Simulation summary

DFT-PBEsol run on Rb₂MoOCl₅ in I4mm, under biaxial strain of -1% in the (110) plane (remark: doubtful) finished: hole eff. mass (directional harmonic avg.) = 2.154 m₀
DFT (r2SCAN) run on PtAg in R-3m, -0.5% biaxial strain in the (0001) plane finished: unit-cell parameter a = 2.783 Å, lattice parameter c = 28.58 Å, crystallographic density Dx = 15.74 g/cm^3, average distance from each atom to its closest neighbor = 2.783 Å, smallest first-neighbour distance of silver = 2.783 Å, longest Ag bond length in the first coordination shell = 2.907 Å